Computed values

wurtzite AlN with Sc on 41.7% of the cation sites, with the dopants filling adjacent basal planes in turn (stress-free, Al28Sc20N48 cell, single domain) was studied in HSE06, where its stiffness coefficient C11 equals 298 GPa, its stiffness coefficient C12 equals 126 GPa, its stiffness coefficient C13 equals 130 GPa, its stiffness coefficient C33 equals 240 GPa and its stiffness coefficient C44 equals 77 GPa.
Within PBEsol, wurtzite-structure AlN containing 16.7 at.% zinc and 16.7 at.% zirconium relative to total cations ((0001) film at +3% biaxial strain, one quasi-random Al32Zn8Zr8N48 cell, single domain) (remark: not checked against measurements) is found to have a stiffness coefficient C11 of 268 GPa, a stiffness coefficient C12 of 116 GPa, a stiffness coefficient C13 of 115 GPa, a stiffness coefficient C33 of 183 GPa and a stiffness coefficient C44 of 100 GPa.
Within r²SCAN+rVV10, polar orthorhombic (Pca21) Hf0.5Zr0.5O2 with Ge on 9.38% of the cation sites (stress-free, one quasi-random Zr15Hf14Ge3O64 cell, single domain, axis 1 the long one and 3 along the polarization as counted from fluorite) (remark: not checked against measurements) is found to have a stiffness coefficient C11 of 291 GPa, a stiffness coefficient C22 of 387 GPa, a stiffness coefficient C33 of 392 GPa, a stiffness coefficient C23 of 139 GPa, a stiffness coefficient C13 of 91 GPa and a stiffness coefficient C12 of 119 GPa.
Within r2SCAN, wz-GaN with a cation-site Sc concentration of 8.33% ((0001) film at -3% biaxial strain, one quasi-random Ga44Sc4N48 cell, single domain) (remark: not checked against measurements) is found to have a stiffness coefficient C11 of 380 GPa, a stiffness coefficient C12 of 174 GPa, a stiffness coefficient C13 of 119 GPa, a stiffness coefficient C33 of 419 GPa and a stiffness coefficient C44 of 81 GPa.